Nb4CN3 (P-3m1, #164) ((11-20)-plane biaxial strain: -2.4%) was studied in GGA-PBEsol, where its strain normal to the (11-20) plane equals 1.652 %.